First-principles data

[harmonic transition-state theory on optB88-vdW//rev-vdW-DF2] reaction Ru(C2H5)Cp(CO)2* + O* → Ru(C2H4)Cp(CO)2* + OH* on Ru(0001) precovered with 7.5 O per nm², 1.59 nm² cell (remark: the same calculation in rev-vdW-DF2 missed its lab check on clean surfaces' barriers; an adsorbed state may be short-lived; may be too fast, as any rise to the separated fragments isn't counted): log10 of the forward rate constant in s⁻¹ (200 °C, per site at unit coverages) = -2.4, log10 of the forward rate constant in s⁻¹ (300 °C, per site at unit coverages) = 0.4, log10 of the forward rate constant in s⁻¹ (400 °C, per site at unit coverages) = 2.3
[harmonic transition-state theory on optB88-vdW//rev-vdW-DF2] the reaction Mo(CH2CHCH2)* + O* → Mo* + CH2CH(CH2)O* on Mo(110) (remark: the same calculation in rev-vdW-DF2 missed its lab check on barriers; only an estimate, as no saddle converged): log10 of the forward rate constant in s⁻¹ (200 °C, per site at unit coverages) = -8.4, log10 of the forward rate constant in s⁻¹ (300 °C, per site at unit coverages) = -4.6, log10 of the forward rate constant in s⁻¹ (400 °C, per site at unit coverages) = -2.0, log10 of the backward rate constant in s⁻¹ (300 °C, per site at unit coverages) = 11.2